Computed values

crystal & space group & case & functional & remark & result \\
\hline
Pd3AuZn4 & P4/mmm & (110) surface, 4.1 Å film & HSE06 & doubtful: it includes the strain energy of another functional's geometry & surface energy σ 1.19 J/m² \\
Ge$_2$ZrF$_8$ & C2/m & atomically thin sheet, 3-layer slab & HISS & - & ionization potential (IP) 8.27 eV \\
Li5CuO4 & - & (100) film, about 10 Å thick (on the ordered crystal's own axes), with Na for the outermost Li & rev-vdW-DF2 & - & ionization potential (IP) 2.49 eV \\
Fe2Co2Al & R-3m & - & PBEsol+DMFT & - & largest long-lived d-shell local moment in the paramagnetic state 2.189 μ_B; largest instantaneous d-shell magnetic moment 2.536 μ_B \\
Mn4Ir2Rh4Pt2Al3Ga & Fmm2 & - & PBEsol & - & calculated bandgap 0.00 eV \\
niobium cobalt gallium antimonide (Nb$_2$Co$_2$GaSb) & I$\bar{4}$2d & - & AM05 & - & calculated largest spacing between adjacent energy levels near the Fermi level 0.710 eV; calculated energy separation between the highest filled and lowest empty states 0.710 eV \\
mercury zinc sulfide (HgZnS$_2$) & - & (100)-oriented film, approximately 10 Å thick, indexed in the ordered unit cell, with Te on the outermost S sites & PBEsol & - & ⟨d$_{NN}$⟩ 2.367 Å; vertical height h between the lowest and highest atoms 9.331 Å; minimum distance d$_{min}$ from a substitution site to any atom in the rest of the slab 2.556 Å \\
tantalum niobium oxide (Ta$_2$NbO$_6$) & P4$_2$/mnm & iron incorporated on the niobium sublattice, sublattice concentration 1/4 & HISS & - & total magnetic moment per cell 3 μ_B; highest spin moment of any atom 3.654 μ_B \\
NiSe & - & (110) film, about 9 Å thick & HSE12s & - & density of electronic states g(E) within roughly 0.2 eV on either side of the Fermi level 0.592 states/eV per atom \\
Rb$_2$Cu$_2$STe & Amm2 & antimony incorporated on the sulfur sublattice, sublattice concentration 1/6 & HSE06 & - & a-axis lattice constant 5.247 Å; b 5.315 Å; cell parameter along the c axis 15.56 Å; mean dopant–neighbour distance over the 2 closest atoms 2.464 Å; relative change in mean atomic volume 1.904 % \\
intermetallic Ca$_4$Mg$_5$Sc & P4/mmm & - & MACE-MPA-0 (machine-learned potential) & - & lowest ω$_{opt}$(Γ) (< 0 if imaginary) 60.19 1/cm \\
cobalt hafnium silicide (Co$_2$HfSi$_2$) & I4/mmm & iron incorporated on the silicon sublattice, sublattice concentration 1/10 & AM05 & - & density of electronic states g(E) within roughly 0.4 eV on either side of the Fermi level 0.644 states/eV per atom \\
calcium ruthenium hydride (Ca$_2$RuH$_6$) & Fm$\bar{3}$m & - & PBEsol & - & calculated lowest direct band-gap energy E$_{dir}$ 2.386 eV \\
MgYPd4Sn2 & R-3m & (11-20) surface, 6.9 Å film & r2SCAN & - & WF 4.05 eV \\
sodium lithium oxide (NaLiO$_2$) & Cmcm & - & GW (G0W0 from r2SCAN) & - & calculated bandgap 5.29 eV \\
barium tungsten nitride (BaWN$_3$) & C2/m & (1 1 0)-oriented surface, film thickness 14.9 Å & HSE06 & - & calculated lowest direct band-gap energy E$_{dir}$ 2.094 eV \\
rhodium sulfide (Rh$_3$S$_8$) & R$\bar{3}$ & - & HSEsol & - & density of electronic states g(E) within roughly 0.4 eV on either side of the Fermi level 0.259 states/eV per atom \\
intermetallic Co$_2$Ni$_2$Cu$_3$ & C2/m & - & PET-OMat-S (machine-learned potential) & - & average volume per atom 11.2 Å^3/atom \\
RuCoGa2 & Fm-3m & - & SevenNet-l3i5 (machine-learned potential) & - & average volume per atom 13.0 Å^3/atom \\
tantalum tungsten silicide (TaWSi) & - & (010)-oriented film, ~9 Å thick ({100} of the parent tetragonal lattice), outermost Ta replaced by Zr & PBEsol & - & ⟨d$_{NN}$⟩ 2.537 Å; vertical height h between the lowest and highest atoms 8.081 Å; minimum distance d$_{min}$ from a substitution site to any atom in the rest of the slab 2.655 Å \\
tantalum carbide (Ta$_3$C$_2$) & R$\bar{3}$m & (11$\bar{2}$0)-oriented surface, film thickness 6.2 Å & HSE06 & doubtful: it includes the strain energy of another functional's geometry & surface energy σ 3.84 J/m² \\
Cs3VO2S2 & Imm2 & (100) surface, 6.5 Å film & PBEsol & - & ⟨d$_{NN}$⟩ 2.243 Å; vertical distance between the film's topmost and bottommost nuclei 3.648 Å; min. internuclear distance 1.681 Å \\
intermetallic InSnBi(1 0 0) surface & I4mm & film thickness 5.4 Å & HSE06 & doubtful: it includes the strain energy of another functional's geometry & surface energy σ 0.27 J/m² \\
wolframite-type ScNbO4 & P2/c & (010) surface, 5.7 Å film & PBEsol & - & E$_{vac}$ − E$_{CBM}$ 3.59 eV \\
In$_2$SeS & P3m1 & tellurium incorporated on the selenium sublattice (site 2 of 3), sublattice concentration 1/9 & HSE06+D3(BJ) & - & calculated largest spacing between adjacent energy levels near the Fermi level 1.246 eV; calculated energy separation between the highest filled and lowest empty states 1.246 eV \\
palladium lead fluoride (PdPbF$_6$) & R$\bar{3}$m & - & HSE06 & - & a-axis lattice constant 7.362 Å; cell parameter along the c axis 7.022 Å; volumetric mass density 6.464 g cm⁻³; ⟨d$_{NN}$⟩ 2.007 Å; min. internuclear distance 1.899 Å \\
intermetallic Mg$_9$LaRh$_3$ & P$\bar{1}$ & neutral vacant magnesium site (next to 1 La, 6 Mg and 3 Rh), 26-atom simulation cell & r2SCAN & - & density of electronic states g(E) within roughly 0.4 eV on either side of the Fermi level 0.507 states/eV per atom \\
palladium silver silicide (Pd$_5$AgSi) & P4/mmm & nickel incorporated on the palladium sublattice (12-fold site), sublattice concentration 1/20 & PBEsol & - & density of electronic states g(E) within roughly 0.4 eV on either side of the Fermi level 0.678 states/eV per atom \\
intermetallic NbAl$_8$ & R3m & pair in the far arrangement & vdW-DF3-opt1 & - & density of electronic states g(E) within roughly 0.4 eV on either side of the Fermi level 0.443 states/eV per atom \\
Y$_3$IrCuNiAl$_3$ & P$\bar{6}$ & - & r2SCAN & - & volumetric mass density 6.446 g cm⁻³; ⟨d$_{NN}$⟩ 2.717 Å; a-axis lattice constant 7.041 Å; cell parameter along the c axis 3.973 Å; mean nearest-neighbour (NN) distance of nickel for a coordination number of 9 2.820 Å; mean nearest-neighbour (NN) distance of copper for a coordination number of 9 2.883 Å \\
TiNiAl2 & Cmcm & (001) surface, 12.5 Å film & r2SCAN+rVV10 & - & calculated bandgap 0.00 eV \\
CsKSiH6 & F-43m & (110) surface, 11.4 Å film & LDA & - & calculated bandgap 1.83 eV \\